First-principles data

Crystal & Symmetry & Case & Theory & Remark & Result & experiment \\
\hline
Fe$_3$TlGe$_2$ & P6/mmm & - & rMS-RPBEl & not the ground state & magnetization M 0.86 μB per atom & - \\
Ba$_2$MnGa$_2$O$_6$ & R-3m & - & r²SCAN+rVV10 & - & E$_{form}$ -2.34 eV per atom & - \\
TaTiCo6 & Pmm2 & -2% biaxial strain in the (001) plane & PBEsol & - & distance from Ti to its farthest first-shell neighbor 2.660 Å; ε$_⊥$ (normal to the (001) plane) 2.102 % & - \\
C6H14AgN4O12 & P-1, triclinic & (001)-plane biaxial strain: +1% & r²SCAN & doubtful: the average over energy may be far from the value at the Fermi level itself, and can even change the other way & DOS within ~0.4 eV of E$_F$ 0.085 states/eV per atom & - \\
ordered CdS$_{0.75}$Te$_{0.25}$ & C2/m & - & BLYP & doubtful: it includes the strain energy of another functional's geometry & E$_{form}$ -0.45 eV per atom & - \\
rhombohedral double perovskite Ba$_2$BiSbO$_6$ & - & (0001)-plane biaxial strain: +1% & QSGW & - & calculated VBM–CBM gap 3.80 eV & - \\
Ga$_6$In$_2$N & Fm-3m & - & PET-OMat-S (machine-learned potential) & without LO-TO splitting & top zone-centre optical mode 129 cm-1 & - \\
TiCdMg$_2$ & P4/mmm & - & PET-MAD-S 1.6 (machine-learned potential) & - & volume 19.8 Å³ per atom & - \\
Zn$_2$MnPN$_4$ & Amm2 & - & PBEsol+DMFT & - & largest paramagnetic-state d-shell local moment at long times 3.912 μB; maximum instantaneous local moment of a d shell 4.019 μB & - \\
MgTiCdGa & Pmmm & - & PBEsol & - & lowest zone-centre optic mode frequency (negative when imaginary) 118.6 cm-1 & - \\
Fe$_4$PtPd & F-43m & +2% axial strain along [001] at fixed cross-section & BEEF-vdW & - & magnetization M 1.73 μB per atom & - \\
Hf2CrIr & P4/mmm & - & SevenNet-0 (machine-learned potential) & without LO-TO splitting & top zone-centre optical mode 208 cm-1 & - \\
VSnO$_4$ & Pmn2$_1$ & - & HSE06 & - & largest single-site spin moment (m$_{max}$) 0.845 μB & - \\
NbVMo$_4$ & P2$_1$/m & (001)-plane biaxial strain: +2.4%, cell clamped out of plane & r²SCAN & - & calculated VBM–CBM gap 0.00 eV & - \\
Fe3Pd & Immm & - & WC & - & magnetization M 2.14 μB per atom & - \\
KBe2BO3F2 & R-3c & +2.25% shear strain between [11-20] and [0001] & r²SCAN & - & elastic strain energy 0.419 meV atom⁻¹; τ 0.513 GPa & - \\
Pb4Sn2S3Se3 & Cm & -1.5% biaxial strain in the (100) plane & HSE06 & - & calculated E$_g$^dir 0.510 eV; elastic strain energy 2.224 meV atom⁻¹; average in-plane normal stress (+ tensile, − compressive) -0.658 GPa & - \\
PuCo$_3$C & Pm-3m & - & PBEsol & without LO-TO splitting & top zone-centre optical mode 497 cm-1 & - \\
A15 Ta$_3$Sn & - & pressure: 6 GPa & r²SCAN-L & - & DOS within ~0.2 eV of E$_F$ 1.113 states/eV per atom & - \\
hexagonal diamond Si & - & [0001], [1-100] shear strain component = +0.75% & mBJ & - & m$_h$* (harmonic average over directions) 0.305 m₀ & unstrained Si (phase not stated): hole mass 0.16 m_e (lowest hole mass) \\
VTe$_2$ & Pnnm & - & v2-sregTM & not the ground state & magnetization M 0.00 μB per atom & - \\
HgPb$_2$SnS$_4$ & Cmmm & - & HSE06 & - & calculated VBM–CBM gap 0.00 eV & - \\
Ti6Mn5Al & Immm & - & PBEsol & - & volume 13.1 Å³ per atom & - \\
LiCuGa$_2$Te$_4$ & I-42m & - & r²SCAN & - & density 5.279 g/cm³; avg. NN distance r$_{NN}$ 2.606 Å; a 6.046 Å; unit-cell parameter c 12.40 Å; mean Li-site bond distance (CN = 4) 2.676 Å & - \\